First-principles data

Crystal; System; Method; Remark; Result
interstitial H in amorphous In-Ga oxide (In:Ga = 1:2); charge -1, with H bonded to Ga at 1.53 Å, Ga at 2.08 Å, and 2.26 Å from the nearest O; r²SCAN; "a learned potential made the glass; this method's wavenumbers just missed their lab check"; "highest-frequency H vibrational mode (harmonic) 2068 cm^-1; Bader net charge on hydrogen -0.43 e"
silicon (100) surface, 2×1 dimer reconstruction, with one chlorine atom on each dimer atom; reaction aniline → NHPh* + H* (by N-H scission, opening one of the surface's Si-Si bonds), A = 1.18 nm² per cell; optB88-vdW//r²SCAN+rVV10; r2SCAN+rVV10 missed its lab check on barriers; "barrier height measured from the adsorbed state 1.52 eV; transition-state level, with the zero of energy at the separated reactants 1.02 eV"